| Compound | Space group | Case | Theory | Remark | Result |
|---|---|---|---|---|---|
| carbon at the coincidence-lattice interface of iridium (111) with the nitrogen-terminated (0001) face of WC-type TaN | - | one solute atom per 1.02 nm², matched at 16:13 surface cells, rotated by 13.9°, TaN strained by 2.7% and 2.7% | PBEsol | not checked against measurements; an idealized interface, with no sites tried inside the TaN | segregation energy from an interstitial site in bulk Ir (negative if bound) (most stable site) -1.65 eV |
| amorphous Al₂O₃ with 7.2 OH groups/nm² | - | N atom (in a molecule with no bond to the surface; bonded to 2 C and Si; accepting an H bond from O) of intact adsorbed SiMe3(NEt2), coverage 0.90 per nm² | PBEsol ΔSCF on r2SCAN+rVV10 geometries | not checked against measurements; one small patch, and a learned potential made the glass; the surface is metastable, as it has a lower form | core-level N 1s binding-energy shift (relative to N bonded to 2 C and Si in gaseous SiMe3(NEt2)) 0.15 eV |
| product complex of the gas-phase protolysis Nb((CH3)3CN)(N(CH3)2)3 + HI → Nb((CH3)3CN)(N(CH3)2)2I + HN(CH3)2 | - | singlet | PBE0-D3(BJ)//ωB97X-D3(BJ) | not checked against measurements | enthalpy at 298 K relative to the separated reactants -160.7 kJ/mol |
| GaMe3 adsorbed on GaN(10-10), with one F on each top Ga and one H on each top N | - | coverage 1.01 per nm², reacted: split into GaC2H6F (with F from the surface, on F) and CH3 (on Ga), 1 Ga-C bond opened | RPBE-D3//r2SCAN+rVV10 | not checked against measurements; other products may be lower | reactive adsorption energy from the gas (negative if exothermic) -1.46 eV |
| baddeleyite (zirconium oxide) | - | complex formed by germanium replacing zirconium and titanium replacing zirconium, in its lowest form at each charge | r2SCAN | the pair may not be bound; its two charges lie on unlike sites or axes; not checked against measurements | transition level above valence band (-2/-3) 3.70 eV; pressure coefficient of the transition level's height above the valence band (-2/-3) 33 meV/GPa; pressure coefficient of the transition level's depth below the conduction band (-2/-3) -32 meV/GPa |
| bond scission of adsorbed CH₂NH that gives CH₂* and NH* on the Al-terminated (100) surface of NiAl | - | - | r2SCAN+rVV10//rev-vdW-DF2 | the same calculation in rev-vdW-DF2 missed its lab check | activation barrier from the adsorbed reactant 1.55 eV; energy of the transition state relative to the gas-phase reactant -1.52 eV |
| amorphous In-Zn-O with In:Zn = 1:5 | - | metal with a share of the trapped electrons at interstitial H (charge -1; with two electrons trapped on metals) | LAK ΔSCF on r2SCAN geometries | not checked against measurements; a learned potential made the glass; without the cell's charged background, about 0.2 eV higher per unit of positive charge; most sites may ionize in a larger cell; most sites include a lasting rearrangement of the glass; most sites are probably less stable than at charge +1 | core-level In 3d binding-energy shift (relative to its element's mean in the defect-free film, mean over 14 sites where that is In) -0.57 eV; core-level In 3d binding-energy shift (relative to its element's mean in the defect-free film, lowest of 14 sites where that is In) -1.00 eV; core-level In 3d binding-energy shift (relative to its element's mean in the defect-free film, highest of 14 sites where that is In) 0.06 eV; core-level In 3d binding-energy shift (relative to its element's mean in the defect-free film, mean over the 7 sites where it's bonded to 3 O) -0.50 eV; core-level In 3d binding-energy shift (relative to its element's mean in the defect-free film, mean over the 6 sites where it's bonded to 4 O) -0.65 eV |
| single adsorbed tantalum atom on (110)-oriented tungsten strained 3% in biaxial tension | - | - | r2SCAN+rVV10 | - | distance to the nearest W atom (at the easiest hop's saddle) 2.46 Å; height above the clean surface's outermost atom (at the easiest hop's saddle) 1.93 Å; Bader charge (at the easiest hop's saddle) 0.30 e; magnitude of its Hirshfeld spin moment (at the easiest hop's saddle) 0.00 μB |
| interstitial chlorine in amorphous InGaZnO₄ quenched at 270 K/ps | - | mean over sites | DD-PBE0 | a learned potential made the glass; not checked against measurements; a lower hop is often missed; one hop doesn't show how mobile it is | lowest single-hop barrier (charge -1, Cl moves to another place) 0.98 eV |
| gaseous ScMe3 | - | name: trimethylscandium | binary-encounter-Bethe (BEB) theory on G0W0 levels//ωB97X-D3(BJ) | not checked against measurements | electron-impact ionization rate coefficient (Maxwellian electrons, kT = 2 eV) 6.1e-16 m³/s; electron-impact ionization rate coefficient (Maxwellian electrons, kT = 3 eV) 4.3e-15 m³/s; electron-impact ionization rate coefficient (Maxwellian electrons, kT = 5 eV) 2.5e-14 m³/s; electron-impact ionization rate coefficient (Maxwellian electrons, kT = 10 eV) 1.2e-13 m³/s |
| CH₃CNCH₂ on the Ni/Si-terminated NiSi(010) surface (b < a < c setting) | - | - | optB88-vdW//rev-vdW-DF2 | the same calculation in rev-vdW-DF2 missed its lab check | formation energy (against CH4(g), NH3(g) and H2(g)) 2.29 eV |
| gaseous CH2FCH2F | - | name: 1,2-difluoroethane | G0W0@ωB97X-D3(BJ)//ωB97X-D3(BJ) | not checked against measurements | binding energy of occupied level 9 (counted from the highest, with levels of like energy grouped) 21.8 eV; binding energy of occupied level 10 (counted from the highest, with levels of like energy grouped) 25.4 eV; binding energy of occupied level 11 (counted from the highest, with levels of like energy grouped) 37.5 eV |
| amorphous Si₃N₄ bearing 4.3 NH₂ groups and 4.3 NH groups per square nanometer | - | O atom (in a molecule with no bond to the surface; bonded to H and C; donating an H bond to N) of intact adsorbed iPrOH, coverage 0.86 per nm² | r2SCAN ΔSCF on r2SCAN+rVV10 geometries | its lab check passed, but had no case like this; one small patch, and a learned potential made the glass; the surface is metastable, as it has a lower form | core-level O 1s binding energy (from the vacuum level of the adsorbate-free surface, calibrated to one measured line) 536.20 eV |
| a bilayer of BiTeBr (Te-Bi-Br from the bottom) on BiTeBr (Br-Bi-Te from the bottom) in AcB CbA stacking | - | sites lettered from the bottom, anions in capitals | optB86b-vdW | not checked against measurements; sensitive to the choice of valence shells | interlayer spacing between the facing atomic planes 3.242 Å |
| 6L WSe₂ (AbA BcB AbA BcB CaC BcB) | - | sites lettered from the bottom, anions in capitals | HSE06 on r2SCAN+rVV10 geometries | not checked against measurements | mean electrostatic potential at layer 2's atoms minus layer 1's (from the bottom) -36.1 mV; mean electrostatic potential at layer 3's atoms minus layer 2's (from the bottom) 44.8 mV; mean electrostatic potential at layer 4's atoms minus layer 3's (from the bottom) -45.6 mV; mean electrostatic potential at layer 5's atoms minus layer 4's (from the bottom) -45.5 mV; mean electrostatic potential at layer 6's atoms minus layer 5's (from the bottom) 36.1 mV |
| 2×1-reconstructed Si(100) slab with both atoms of every dimer singly F-terminated | - | surface Si atom (bonded to 3 Si, and to N of the adsorbate; 1.4 Å below the adsorbate-free surface's top heavy atom) beside reacted Sn(NMe2)4 (split into C6H18FN3Sn (with F from the slab, with no bond to the surface) and C2H6N (on Si)), coverage 0.85 per nm² | HSE06 ΔSCF on r2SCAN+rVV10 geometries | its lab check passed, but had no case like this; other products may be lower | core-level Si 2p3/2 binding energy (from the vacuum level of the adsorbate-free surface, calibrated to one measured line) 106.16 eV; core-level Si 2p3/2 binding-energy shift (relative to the substrate's own line) 0.44 eV |
| amorphous In-Zn-O with In:Zn = 5:1 | - | O atom (neighbours In at 2.04 Å (which has 6 O), In at 2.09 Å (6 O), In at 2.09 Å (5 O)), defect-free, quenched sample 5 | r2SCAN | not checked against measurements; a learned potential made the glass | initial-state O 1s binding-energy shift (relative to its element's mean in the defect-free film) -0.49 eV |
| Nb_n cluster (n = 2) adsorbed on a 1T-phase SnS₂ monolayer | - | lowest form found, including any reaction with the surface | PBEsol | the same calculation in r2SCAN+rVV10 missed its lab check; it reacts with the surface, and a lower structure may well be missing | binding energy per atom against isolated adatoms (positive if bound) 0.69 eV; energy per atom relative to the bulk metal 0.16 eV |
| atomic chlorine adlayer on the θ-CuAl₂(101) surface with Al/Cu termination | - | 1.41 nm² cell | rev-vdW-DF2 | - | work function (5.7 per nm²) 5.13 eV; mean Bader charge per adsorbate (5.7 per nm²) -0.76 e |
| 4H-SiC | P63mc | Ge on Si's site next to Mg on Si's site, on the hexagonal site of Si and the quasi-cubic site of Si, net spin 2 μB at charge 0 and 1 μB at charge -1 | HISS | the pair isn't bound at some charges; this method missed its lab check | transition level above valence band (0/-1) 0.90 eV; transition level below conduction band (0/-1) 2.78 eV |
| bixbyite yttrium(III) oxide | - | complex formed by aluminum replacing yttrium and a hydrogen interstitial, charge +2, spin 1/2, on the Y site with 6 O at a mean 2.28 Å, about C1 symmetry, nucleus: O with 4 Y at 2.23 to 2.38 Å, 2.75 Å from the atom with the most spin | PBEsol on HSE06 geometries | the sign means little, as η is near 1 | quadrupole coupling eQVzz/h of ¹⁷O -2.01 MHz |
| amorphous multicomponent oxide with In, Ga and Zn cations in a mole ratio of 2:3:1 | - | O atom (bonded to 3 In and 1 Zn; 2.65 Å from the defect) at an O vacancy holding one H (charge -1; as H on metal; the missing O was bonded to 3 In and 1 Ga; nearest metals Ga at 2.0 Å, In at 2.3 Å, In at 2.3 Å, In at 2.4 Å and Ga at 2.8 Å) | r2SCAN | not checked against measurements; a learned potential made the glass; it may ionize in a larger cell; metals trap two of the electrons, and in HSE06 such forms are almost never as stable as charge +1; includes a lasting rearrangement of the glass; without the cell's charged background, about 0.2 eV higher per unit of positive charge; with the core hole its sign may differ | initial-state O 1s binding-energy shift (relative to its element's mean in the defect-free film) 0.28 eV; initial-state O 1s binding-energy shift (relative to the same atom without the defect) 0.07 eV |
| aqueous acidic Si–N hydrolysis in a silicon nitride cluster model (ring Si(NH₂)₂NH(SiH₂NH)₃, site Si(NH₂)₂-NH, acid H₃O⁺) | - | 3 further explicit waters, etchant at 1 mol/L, associative path | PBE0-D3(BJ)/SMD//B3LYP-D4 | this method missed its lab check | Gibbs energy of the third intermediate relative to the separated reactants (adduct, 25 °C) -40.5 kJ/mol; Gibbs energy of the fourth intermediate relative to the separated reactants (adduct, 25 °C) -39.8 kJ/mol; Gibbs energy of the fourth transition state relative to the separated reactants (Si-N breaks, 25 °C) -29.0 kJ/mol; Gibbs energy of the product complex relative to the separated reactants (25 °C) -104.4 kJ/mol |
| gas-phase abstraction Ru(C6H6)(chd) + Br → Ru(cyclo[CH2CHCHCHCHCH])(C6H6) + HBr | - | chd: 1,3-cyclohexadiene | PBE0-D3(BJ)//ωB97X-D3(BJ) | the same calculation in ωB97M-V missed its lab check on activation energies; the saddle lies below the separated products | activation enthalpy at 298 K (from separated reactants, doublet path) -49.5 kJ/mol |
| rutile-phase GeO₂ (space group P42/mnm) with 2.08% of the Ge atoms replaced by Hf (7.5×10²⁰ cm⁻³) | - | periodic array of neutral dopants, at the undoped r2SCAN lattice, no spin-orbit coupling | LAK on r2SCAN geometries | not checked against measurements | mean energy of the lowest Hf d level in the conduction band (above the valence band edge) 5.10 eV; bottom of the lowest Hf d level in the conduction band (above the valence band edge) 4.99 eV; top of the lowest Hf d level in the conduction band (above the valence band edge) 5.32 eV; filling of the lowest Hf d level in the conduction band 0.0 %; share on Hf of the lowest Hf d level in the conduction band 52 % |
| amorphous In-Ga-Zn oxide (In:Ga:Zn = 1:3:2) | - | O atom (bonded to 1 In and 2 Ga; 3.74 Å from the defect) (the lower in coupling of 2 such) at interstitial H (charge +1; as a hydroxyl; nearest metals Ga at 2.4 Å, In at 2.5 Å, In at 2.5 Å, Zn at 2.7 Å and Ga at 2.9 Å) | r2SCAN | such values missed their lab check; a learned potential made the glass | quadrupole coupling C_Q of ¹⁷O 4.29 MHz; field-gradient asymmetry η 0.67 |
| a single Au adatom on V(110) | - | - | PBEsol | - | distance to the nearest V atom (at the easiest hop's saddle) 2.50 Å; height above the clean surface's outermost atom (at the easiest hop's saddle) 2.03 Å; Bader charge (at the easiest hop's saddle) -0.69 e; magnitude of its Hirshfeld spin moment (at the easiest hop's saddle) 0.00 μB |
| pristine TiN(100) | - | surface Ti atom (bonded to 5 N, and to N of the adsorbate; 0.1 Å below the adsorbate-free surface's top heavy atom; one of 2 alike) beside the adsorbed product of the step Zr(NEtMe)4 → Zr(NEtMe)3* + NEtMe*, coverage 0.86 per nm² | PBEsol ΔSCF on r2SCAN+rVV10 geometries | its lab check passed, but had no case like this; its calibration, in a metal, may not carry over; the product may have lower forms | core-level Ti 2p3/2 binding energy (from the Fermi level, calibrated to one measured line) 454.69 eV |
| Rh(hfac)(CO)₂(g) + N₂H₄(g) → Rh(NH₂NH)(CO)₂(g) + Hhfac(g) | - | Hhfac: hexafluoroacetylacetone (enol), hfac: hexafluoroacetylacetonate | PBE0-D3(BJ)//ωB97X-D3(BJ) | the same calculation in ωB97M-V missed its lab check on activation energies; DFT didn't confirm the whole path | transition-state enthalpy at 298 K (relative to the separated reactants, singlet path, step 1 of 2) 16.1 kJ/mol |
| loss of one Br atom from adsorbed MoBr₂ to the surface, forming MoBr* and Br*, on Si-terminated Mo₅Si₃(110) | - | - | optB88-vdW//rev-vdW-DF2 | the same calculation in rev-vdW-DF2 missed its lab check | activation barrier from the adsorbed reactant 1.36 eV |
| WZ Zn₀.₆₇Mg₀.₃₃O(0001) between Mo-terminated MoN(0001) plates with no voltage across them | - | 8 cation planes thick, ordered alloy with zigzag chains of the rarer cation, NiAs-type MoN strained to fit the film, single domain | PBEsol with a finer k-mesh on r2SCAN+rVV10 geometries | the same calculation in HSE06 missed its lab check; an interface reacted; carriers spilled into the film in r2SCAN+rVV10, so barriers and fields reflect a pinned band edge, not the interface | electron barrier (interface that the polarization points away from) -0.53 eV; electron barrier (interface that the polarization points toward) -0.95 eV; hole barrier (interface that the polarization points away from) 2.16 eV; hole barrier (interface that the polarization points toward) 2.58 eV |
| Al₂O₃/Si(001) interface | - | O vacancy (charge +2; 3.8 Å into the amorphous Al2O3 from the interface; nearest its centre are Al at 2.0 Å, O at 2.0 Å and O at 2.4 Å) in a stack | PBEsol on HSE06 geometries | atoms' shifts narrowly missed their lab check; one small model of the interface; includes a wider rearrangement of the stack; an unsure alignment | initial-state Al 2p binding-energy shift caused by the defect (one atom 2.8 Å from the defect's centre, the lower in value of 2 sorts there) 1.08 eV; initial-state Al 2p binding-energy shift caused by the defect (one atom 2.8 Å from the defect's centre, the higher in value of 2 sorts there) 1.66 eV; initial-state O 1s binding-energy shift caused by the defect (one atom 2.9 Å from the defect's centre) 0.54 eV; initial-state O 1s binding-energy shift caused by the defect (one atom 3.0 Å from the defect's centre, the lower in value of 2 sorts there) 0.74 eV; initial-state O 1s binding-energy shift caused by the defect (one atom 3.0 Å from the defect's centre, the higher in value of 2 sorts there) 1.57 eV; initial-state Al 2p binding-energy shift caused by the defect (one atom 3.1 Å from the defect's centre, the lower in value of 2 sorts there) 0.41 eV |